[RPBE//rev-vdW-DF2] Si₂H₆ on Ni/Si-terminated NiSi(111) in the presence of preadsorbed CH₂CHCH₂ (1.7 × 10¹⁴ cm⁻²), slab cell with a surface area of 1.16 nm² (remark: the same calculation in rev-vdW-DF2 missed its lab check on clean surfaces; an adsorbed state may be short-lived; it may split as it lands; it binds differently on the clean surface): ΔE_ads relative to the clean surface (positive = weaker adsorption) = -0.12 eV
[r²SCAN+rVV10//rev-vdW-DF2] AlH(CH3) adsorbed on Al/Ir-terminated IrAl(110) precovered with 3.9 Al per nm², 1.02 nm² cell (remark: the same calculation in rev-vdW-DF2 missed its lab check on clean surfaces; an adsorbed state may be short-lived; a bond is so stretched that an adsorbate may be little more than its pieces; the clean surface was searched harder than the layer): ΔE_ads relative to the clean surface (positive = weaker adsorption) = 1.27 eV
[r²SCAN+rVV10//rev-vdW-DF2] OOH on O/Ru(0001) at an O precoverage of 11.8 atoms/nm², slab cell with a surface area of 1.02 nm² (remark: the same calculation in rev-vdW-DF2 missed its lab check on clean surfaces; an adsorbed state may be short-lived; a bond is so stretched that an adsorbate may be little more than its pieces; includes a transfer of charge that depends on the cell, and is probably overstated): ΔE_ads relative to the clean surface (positive = weaker adsorption) = 0.59 eV
[RPBE//rev-vdW-DF2] AlH(CH3)2 adsorbed on Al-terminated Al3Ti(110) precovered with 3.6 N(CH3)2 per nm², 1.4 nm² cell (remark: the same calculation in rev-vdW-DF2 missed its lab check on clean surfaces; the layer rearranges into a higher form than its reference, and a lower one may exist; an adsorbed state may be short-lived; it may split as it lands; it binds differently on the clean surface): ΔE_ads relative to the clean surface (positive = weaker adsorption) = 0.82 eV
[optB88-vdW//rev-vdW-DF2] MoO₂Cl₂ on CO-precovered Mo(321) (7.2 CO/nm²), slab cell with a surface area of 1.11 nm² (remark: the same calculation in rev-vdW-DF2 missed its lab check on clean surfaces; the layer rearranges into a higher form than its reference, and a lower one may exist; it may split as it lands; an adsorbed state may be short-lived): ΔE_ads relative to the clean surface (positive = weaker adsorption) = 1.55 eV
[optB88-vdW//rev-vdW-DF2] atomic H on Si-terminated CoSi₂(111) with 6.1 H per nm² preadsorbed, slab cell with a surface area of 1.49 nm² (remark: the same calculation in rev-vdW-DF2 missed its lab check on clean surfaces; the clean surface's cell may differ in width): ΔE_ads relative to the clean surface (positive = weaker adsorption) = 0.01 eV
[r²SCAN+rVV10//rev-vdW-DF2] CH₃CH₂I adsorbed on the MeCp-precovered Rh(111) surface (1.9 MeCp/nm²), slab cell with a surface area of 1.57 nm² (remark: the same calculation in rev-vdW-DF2 missed its lab check on clean surfaces; the slab's lower magnetic state isn't used; the clean surface's cell may differ in width): ΔE_ads relative to the clean surface (positive = weaker adsorption) = 0.21 eV
[r²SCAN+rVV10//rev-vdW-DF2] SiH2I2 adsorbed on Si-terminated IrSi(011) (axes b < a < c) precovered with 2.5 CH2CHCH2 per nm², slab cell with a surface area of 1.57 nm² (remark: the same calculation in rev-vdW-DF2 missed its lab check on clean surfaces; it may split as it lands; an adsorbed state may be short-lived; it binds differently on the clean surface): ΔE_ads relative to the clean surface (positive = weaker adsorption) = 0.36 eV